Computed values

Calculations on Ga3BP3Sb (Amm2, orthorhombic) with r²SCAN yield a hole effective mass (harmonic mean over directions) of 0.214 m_e.

Calculations on HgSnSe2 (P4/mmm, tetragonal) with rVV10 yield a compression modulus of 52 GPa.

Calculations on Ga2S2Te (I41md) (+1.5% biaxial strain in the (110) plane, other dimensions held) with r²SCAN50 yield a theoretical lowest direct bandgap of 5.520 eV.

Calculations on TiMo7 (P4/mmm, tetragonal) (ε_biax = -3% in the (001) plane) with HSE yield an energy difference ΔE with respect to the unstrained lattice of 48.44 meV atom⁻¹ and an average in-plane normal stress (+ tensile, − compressive) of -17.66 GPa.

With GGA-PBEsol, we obtain for CaMg2La (Immm) a density of states within about 0.4 eV of the Fermi energy of 0.940 states/eV per atom.

Calculations on NaAlHfPbO6 (R3) with GGA-PBEsol yield an E_f of -2.32 eV atom⁻¹.

With GGA-PBEsol, we obtain for Mg2LaHgP3 (P6_3/mmc, hexagonal) (+1.2% [11-20] uniaxial strain) (remark: doubtful: differences from other cells or methods may come from unequal k-meshes, smearings or other settings) a lowest zone-center optical phonon frequency (negative if imaginary) of 18.85 1/cm.

Calculations on Sn2Ge5C (R3m, rhombohedral) with PET-MAD-S 1.6 (machine-learned potential) yield an E_f of 0.45 eV atom⁻¹.

Calculations on NbV2S6 (R-3, rhombohedral) with PBEsol+DMFT yield a theoretical band gap Eg of 0.00 eV.

With B3LYP, we obtain for CN (Pnnm, orthorhombic) a theoretical lowest direct bandgap of 6.537 eV.

With optB88-vdW, we obtain for WPt2Cu (Pmmm, orthorhombic) a mean atomic volume of 14.8 A^3/atom.

Calculations on hexagonal close-packed Zr (shear strain of +3% between the [11-20] and [0001] directions) with GGA-PBEsol yield a ρ(300 K) of 50.8 μΩ-cm. Experimentally, unstrained Zr (P63/mmc) has a resistivity of 42.9 μΩ cm (298 K).

Calculations on ordered Mg0.4Cd0.6Se (R-3m, rhombohedral) (with the lattice vectors of Mg2Cd3S5) with TASK yield a theoretical lowest direct bandgap of 2.010 eV.

Calculations on Ba2Cd3Ag (R-3m) with HSE03+SOC yield a density of states within about 0.2 eV of the Fermi energy of 0.789 states/eV per atom.

With DFT-LDA, we obtain for ScBrI2 (C2/m, monoclinic) an effective mass of electrons of 0.78 m_e.

Calculations on Ba2SH2 (P-3m1, trigonal) (at a pressure of 4.5 GPa) with r²SCAN yield a unit-cell parameter a of 4.353 Å, a c of 7.123 Å, a density ρ of 4.385 g/cm³, a mean NN distance of 2.712 Å, a minimum distance from Ba to its nearest neighbors of 2.614 Å and a maximum distance from Ba to its first-shell neighbors of 2.661 Å.

With HSE, we obtain for ordered Zn0.25Hg0.75S (Amm2, orthorhombic) a theoretical band gap Eg of 0.89 eV.

With HSE, we obtain for MgCd3Zn2Se6 (P3m1, trigonal) (ε_biax = +1.6% in the (11-20) plane) a theoretical lowest direct bandgap of 1.656 eV, an energy difference ΔE with respect to the unstrained lattice of 3.606 meV atom⁻¹ and an average in-plane normal stress (+ tensile, − compressive) of 1.363 GPa.

With HSE, we obtain for SrLaPSe (R3m, rhombohedral) (ε_biax = +1.6% in the (0001) plane) a theoretical band gap Eg of 1.68 eV.

Calculations on As4Se5 (P2_1/m, monoclinic) with HISS+SOC yield a theoretical lowest direct bandgap of 2.081 eV.

Calculations on δ-AuSn with OFR2 yield a density of states within about 0.4 eV of the Fermi energy of 0.333 states/eV per atom.

Calculations on Ge5Pb3C6 (Cm, monoclinic) with PET-MAD-S 1.6 (machine-learned potential) (remark: doubtful: the cell is unstable against strain in DFT) yield a shear modulus (VRH average) of 23.61 GPa, an E_VRH of 62.69 GPa, a Poisson's ratio (Hill) of 0.328, a polycrystalline longitudinal sound velocity of 3.552 km s⁻¹, a shear sound speed (polycrystalline) of 1.799 km s⁻¹ and a Debye temperature ΘD from the average sound velocity of 232.7 K.

Calculations on Sn3NO4F3 (R3, rhombohedral) (at a pressure of 2.5 GPa) with PET-OMAD-S (machine-learned potential) (remark: without LO-TO splitting) yield a highest phonon wavenumber at q = 0 (without LO–TO splitting) of 1319 1/cm.

Calculations on MgZn4SSe4 (R3m) (at 3 GPa) with GGA-PBEsol yield a static εr of 9.1.